* K4Cu3Br10 (I4/mmm): r²SCAN+U+rVV10 nearest neighbours (Cu–Br) 2.52 Å, nearest neighbours (K–Br) 3.24 Å
* VCoNaSe3 (#11): r2SCAN nearest neighbours (Co–Se) 2.34 Å, nearest neighbours (V–Se) 2.54 Å, nearest neighbours (Na–Se) 2.95 Å
* Ru2Si (I4/mmm): r2SCAN nearest neighbours (Ru–Si) 2.46 Å
* AgNiMg5 (#123): r2SCAN nearest neighbours (Mg–Ni) 2.63 Å, nearest neighbours (Mg–Mg) 2.89 Å, nearest neighbours (Mg–Ag) 3.01 Å
* Sn2CaTe4 (#63): r²SCAN+rVV10 nearest neighbours (Sn–Te) 2.88 Å, nearest neighbours (Te–Te) 3.00 Å, nearest neighbours (Ca–Te) 3.09 Å
* Cs4Re6(CN)4S9 (P-1): r²SCAN+rVV10 nearest neighbours (C–N) 1.17 Å, nearest neighbours (Re–C) 2.08 Å, nearest neighbours (Re–S) 2.39 Å, nearest neighbours (Cs–N) 3.01 Å
* SrLa2Sb2 (P4/mbm): r²SCAN+rVV10 nearest neighbours (La–Sb) 3.29 Å, nearest neighbours (Sr–Sb) 3.33 Å
* SrAgTlF6 (#102): r2SCAN nearest neighbours (Tl–F) 2.17 Å, nearest neighbours (Ag–F) 2.39 Å, nearest neighbours (Sr–F) 2.39 Å
* AgNbBr6 (R-3): r²SCAN+rVV10 nearest neighbours (Nb–Br) 2.53 Å, nearest neighbours (Ag–Br) 2.81 Å
* Sc2Rh5B2Sb (P4/mbm): r2SCAN nearest neighbours (Rh–B) 2.22 Å, nearest neighbours (Sc–B) 2.68 Å, nearest neighbours (Rh–Sb) 2.70 Å
* MnCaO2 (#166): r²SCAN+U nearest neighbours (Mn–O) 2.27 Å, nearest neighbours (Ca–O) 2.35 Å
* ZrNaRb2OF5 (#107): r2SCAN nearest neighbours (Zr–O) 1.85 Å, nearest neighbours (Zr–F) 2.07 Å, nearest neighbours (Na–F) 2.28 Å, nearest neighbours (Rb–F) 3.01 Å
* Ir2Fe (#63): r2SCAN nearest neighbours (Fe–Ir) 2.64 Å
* Y2Ru3Zn (R-3m): r2SCAN nearest neighbours (Ru–Zn) 2.65 Å, nearest neighbours (Y–Ru) 3.11 Å
* GaCu2Sr2 (#71): r2SCAN nearest neighbours (Cu–Ga) 2.51 Å, nearest neighbours (Sr–Cu) 3.24 Å
* Cr2Li5O8 (#2): r²SCAN+U nearest neighbours (Cr–O) 1.65 Å, nearest neighbours (Li–O) 1.92 Å
* Ir2TaCa (#123): r2SCAN nearest neighbours (Ta–Ir) 2.68 Å, nearest neighbours (Ca–Ca) 3.13 Å
* Ir2Sc3Si4 (#12): r2SCAN nearest neighbours (Ir–Si) 2.35 Å, nearest neighbours (Sc–Si) 2.71 Å
* LaRuSn (Pnma): r2SCAN nearest neighbours (Ru–Sn) 2.68 Å, nearest neighbours (La–Ru) 2.99 Å
* Pu2MgBr6 (#12): r²SCAN+rVV10 nearest neighbours (Mg–Br) 2.69 Å, nearest neighbours (Pu–Br) 2.94 Å
* InPdTm (#189): r2SCAN nearest neighbours (Pd–In) 2.74 Å, nearest neighbours (Tm–Pd) 2.98 Å
* Cu3Ga (I4/mmm): r2SCAN nearest neighbours (Cu–Cu) 2.58 Å, nearest neighbours (Cu–Ga) 2.58 Å
* Zn2Mg3Sr (#191): r2SCAN nearest neighbours (Mg–Zn) 2.82 Å, nearest neighbours (Sr–Zn) 3.34 Å
* Al3Y4 (#191): r2SCAN nearest neighbours (Y–Y) 2.82 Å, nearest neighbours (Al–Al) 2.87 Å